First-principles data

compound  symmetry  case  theory  remark  result
α-AgGaO2  -  -  RPA@r2SCAN  -  E_form -1.4 eV per atom
trigonal LaIn3As2  P-3m1  -  PET-MAD-S 1.6 (machine-learned potential)  -  elastic stiffness c44 13.00 GPa; Poisson's ratio νH in the Hill approximation 0.420
CsAuHgS2  Cmme  -  DD-RSH-CAM  -  calculated minimum direct energy gap 3.299 eV
hexagonal ZnCdSSe  P63mc  +2% biaxial strain in the (10-10) plane, other dimensions held  PET-OMAD-S+D3(BJ) (machine-learned potential)  -  strain energy per atom 8.089 meV per atom; mean in-plane normal stress in the tension-positive convention 2.736 GPa
triclinic C14H22Cl2Cu2N4O2  P-1  at 2 GPa  DD-RSH-CAM  -  calculated energy gap 2.5 eV
orthorhombic Ta3HfBe8  Fmmm  -  r2SCAN meta-GGA  -  crystallographic density Dx 9.357 g cm⁻³; mean NN distance 2.259 Å; unit-cell parameter a 6.067 Å; b 7.327 Å; unit cell dimension c 12.67 Å; mean Ta-site bond distance (CN = 12) 2.595 Å
orthorhombic InZr4Hf  Cmmm  -  GGA-PBEsol  -  lowest zone-center optical phonon frequency (negative if imaginary) 96.77 1/cm
monoclinic FeK2RbF6  P21/c  -  r2SCAN meta-GGA  -  net spin moment 0.5 μ_B/atom
monoclinic Mg6S4SeTe  Cm  -  PET-OMat-S (machine-learned potential)  -  E_form -1.3 eV per atom
L10 RhV  -  -  HSE06 hybrid DFT  -  density of electronic states g(E) within roughly 0.2 eV on either side of the Fermi level 0.643 states/eV per atom; mean Fermi velocity ⟨vF⟩ 7.526 10⁵ m/s
2H-NiBaO3  P63/mmc  -2% biaxial strain in the (0001) plane  HSE06 hybrid DFT  -  effective mass of electrons 1.24 m_e
tetragonal TaYN2O  P4mm  -  WC  doubtful: it relaxed to a cell whose proportions differ from the given one's by over 8%  volume per atom 13 Å³/atom